Calculated properties

HSE06 gives Ca2HgZnSe4 (R3m) (on the lattice of Ca2HgZnS4) a calculated minimum vertical band gap of 1.736 eV. vdW-DF-C09 predicts that Cs$_2$ZnSnTe$_4$ (I-42m) has a calculated minimum vertical band gap of 1.050 eV. HSE06 gives CdSn$_4$S$_2$Se$_3$ (R3m) a calculated minimum vertical band gap of 1.355 eV. LDA predicts that CuSiBiS (R3m) (remark: doubtful: the gap is so narrow that the bands may be crossed or inverted) has a calculated minimum vertical band gap of 0.345 eV.